DFT results

[r2SCAN+D3(BJ)+SOC] (010)-oriented ZrTaW2C4 surface (P21/m), 6.2 Å film: density of states N(E) averaged over approximately E_F ± 0.2 eV = 0.356 states/eV per atom
[r²SCAN] (100)-oriented CaPt2GaSi surface (P4/nmm), 6.2 Å film: density of states N(E) averaged over approximately E_F ± 0.2 eV = 0.396 states/eV per atom
[GGA-PBEsol] Hf2Co6B, (111)-oriented slab, about 9 Å thick (on the ordered crystal's own axes): density of states N(E) averaged over approximately E_F ± 0.2 eV = 0.972 states/eV per atom, spin polarisation of the electronic states near the Fermi level = -53.84 %, maximum local spin moment = 0.694 Bohr magnetons
[HSE] Ir2PdSn4 (R-3m), (10-11) surface, 7.2 Å film: density of states N(E) averaged over approximately E_F ± 0.2 eV = 0.392 states/eV per atom
[r2SCAN-L] Ti3Ru (P4/mmm): density of states N(E) averaged over approximately E_F ± 0.2 eV = 1.263 states/eV per atom, average Fermi velocity = 2.714 10⁵ m/s
[GGA-PBEsol] (001)-oriented Cr2Rh5 surface (C2/c), 16.9 Å film: density of states N(E) averaged over approximately E_F ± 0.2 eV = 1.196 states/eV per atom, spin polarisation of the electronic states near the Fermi level = 6.05 %, maximum local spin moment = 2.233 Bohr magnetons
[r²SCAN] TaCu5, (101)-oriented slab, about 10 Å thick ({301} on the underlying tetragonal axes): density of states N(E) averaged over approximately E_F ± 0.2 eV = 0.432 states/eV per atom
[r2SCAN+D3(BJ)] MgCuAs (P3m1): density of states N(E) averaged over approximately E_F ± 0.2 eV = 0.092 states/eV per atom
[r²SCAN] (10-10)-oriented CaVGe3 surface (P63/mmc), 10.6 Å film: density of states N(E) averaged over approximately E_F ± 0.2 eV = 0.297 states/eV per atom
[r2SCAN+SOC] (100)-oriented Nb6WRh surface (I4/mmm), 6.8 Å film: density of states N(E) averaged over approximately E_F ± 0.2 eV = 1.024 states/eV per atom
[r2SCAN-L] (10-10)-oriented Mg3ZnAl3Ge2 surface (P-62m), 17.5 Å film: density of states N(E) averaged over approximately E_F ± 0.2 eV = 0.290 states/eV per atom
[HSE] Ba2NiP (R3m): density of states N(E) averaged over approximately E_F ± 0.2 eV = 0.539 states/eV per atom, average Fermi velocity = 4.102 10⁵ m/s